- AuNiSb2 (space group P-3m1): HSE06 hybrid DFT (remark: doubtful: it includes the strain energy of another functional's geometry) formation energy from the elements -0.18 eV atom⁻¹
- Cu9SnRh2 (space group Immm): DFT (PBEsol) formation energy from the elements 0.03 eV atom⁻¹
- Ba2LiAgP2 (space group C2/m): MACE-MPA-0 (machine-learned potential) formation energy from the elements -0.83 eV atom⁻¹
- Mg3Hf2Zr4In3 (space group P-1): DFT (PBEsol) formation energy from the elements -0.18 eV atom⁻¹
- ZnPbHgSnS4 (space group Pmm2): r2SCAN meta-GGA formation energy from the elements -0.42 eV atom⁻¹
- SiBiSe3 (space group R-3): r2SCAN+rVV10 (remark: doubtful: it includes the strain energy of another functional's geometry) formation energy from the elements -0.47 eV atom⁻¹
- Cs2AgCl (space group Cmcm): DFT-LDA formation energy from the elements -1.12 eV atom⁻¹
- CaAuAgSiGe (space group C2221): r2SCAN meta-GGA formation energy from the elements -0.41 eV atom⁻¹
- HfRhNiCu (space group Pmmm): RPA@r2SCAN formation energy from the elements -0.56 eV atom⁻¹
- TiZrTa2N4 (space group Pmm2): DFT (PBEsol) formation energy from the elements -1.55 eV atom⁻¹
- KNa2SbO4 (space group I-42m): DFT (PBEsol) formation energy from the elements -1.64 eV atom⁻¹
- V2CP MAX phase: DFT (PBEsol) formation energy from the elements -0.81 eV atom⁻¹
- InGa5AlAs7 (space group R3m): r2SCAN+D3(BJ) (remark: doubtful: it includes the strain energy of another functional's geometry) formation energy from the elements -0.44 eV atom⁻¹
- CaPbCl2I2 (space group P-1): rVV10 formation energy from the elements -1.73 eV atom⁻¹
- RbVOCl4 (space group C2): r2SCAN meta-GGA formation energy from the elements -1.85 eV atom⁻¹
- Ga4N2AsSb (space group Pmm2): HSE06 hybrid DFT formation energy from the elements 0.00 eV atom⁻¹